Calculated properties

When an O atom (bonded to 1 In, 1 Ga and 1 Zn; 2.80 Å from the defect) at interstitial H (charge -1; as H on metal; nearest metals Zn at 1.7 Å, In at 2.0 Å, Ga at 2.5 Å, Zn at 3.0 Å and In at 3.1 Å) in amorphous indium gallium zinc oxide with an atomic ratio of In:Ga:Zn = 4:2:3 is calculated with r2SCAN meta-GGA (remark: such values missed their lab check; a learned potential made the glass; usually not the lowest form at this charge; includes a lasting rearrangement of the glass), the quadrupole coupling C_Q of ¹⁷O is 3.87 MHz and the field-gradient asymmetry η is 0.79. We ran r2SCAN meta-GGA on an O atom (bonded to 1 In, 1 Ga and 1 Zn at 1.81 to 2.09 Å) in InGaZnO₄ (amorphous, low density, 4.75 g/cm³) (melt-quench model no. 2, without defects) (remark: such values missed their lab check; a learned potential made the glass) and found that its quadrupole coupling C_Q of ¹⁷O is 5.61 MHz and its field-gradient asymmetry η is 0.19. We ran r2SCAN meta-GGA on an O atom (bonded to 3 In and 1 Ga; 2.98 Å from the defect) at an O vacancy holding one H (charge +1; as H on metal; the missing O was bonded to 1 In and 2 Ga; nearest metals Ga at 1.8 Å, In at 2.3 Å, Ga at 2.7 Å, In at 3.6 Å and In at 3.6 Å) in amorphous indium gallium zinc oxide with an atomic ratio of In:Ga:Zn = 4:1:1 (remark: such values missed their lab check; a learned potential made the glass) and found that its quadrupole coupling C_Q of ¹⁷O is -1.36 MHz and its field-gradient asymmetry η is 0.87. We ran HSE06 on r2SCAN geometries on an O atom (bonded to 2 Ga and 1 Zn; 3.67 Å from the defect) at an O vacancy holding two H (charge +2; as one H on metal and a hydroxyl; the missing O was bonded to 2 Ga and 2 Zn; nearest metals Ga at 1.8 Å, Zn at 2.6 Å, Zn at 2.9 Å, Ga at 3.0 Å and Zn at 3.1 Å) in gallium zinc oxide (amorphous, 1 Ga per 1 Zn) (remark: such values missed their lab check; a learned potential made the glass) and found that its quadrupole coupling C_Q of ¹⁷O is 5.57 MHz. When an O atom (bonded to 1 In and 2 Zn; to 1 In and 3 Zn without the defect; 3.92 Å from the defect) at an O vacancy (charge +2; the missing O was bonded to 1 In and 2 Zn; nearest metals In at 2.1 Å, Zn at 2.3 Å, Zn at 3.0 Å, Ga at 3.3 Å and Zn at 3.4 Å) in amorphous indium gallium zinc oxide with an atomic ratio of In:Ga:Zn = 1:3:6 is calculated with r2SCAN meta-GGA (remark: such values missed their lab check; a learned potential made the glass), the quadrupole coupling C_Q of ¹⁷O is 4.85 MHz and the field-gradient asymmetry η is 0.75. We ran r2SCAN with semicore states on an O atom (bonded to 4 Ga at 1.91 to 2.23 Å) in amorphous Ga2O3 (defect-free, quenched sample 3) (remark: such values missed their lab check; a learned potential made the glass) and found that its quadrupole coupling C_Q of ¹⁷O is 2.35 MHz. We ran HSE06 on r2SCAN geometries on an O atom (bonded to 1 In and 2 Ga; 2.56 Å from the defect) at an O vacancy holding one H (charge -1; as H on metal; the missing O was bonded to 3 Ga; nearest metals Ga at 1.9 Å, Ga at 2.0 Å, Ga at 2.6 Å, Ga at 3.2 Å and Ga at 3.4 Å) in indium gallium oxide (amorphous, 1 In per 5 Ga) (remark: such values missed their lab check; a learned potential made the glass; metals trap two of the electrons, and in HSE06 such forms are almost never as stable as charge +1) and found that its quadrupole coupling C_Q of ¹⁷O is 5.17 MHz. When an O atom (bonded to 1 In, 1 Ga and 1 Zn at 1.82 to 2.19 Å) in amorphous indium gallium zinc oxide with an atomic ratio of In:Ga:Zn = 2:1:2 (melt-quench model no. 1, without defects) is calculated with r2SCAN with semicore states (remark: such values missed their lab check; a learned potential made the glass), the quadrupole coupling C_Q of ¹⁷O is -3.55 MHz.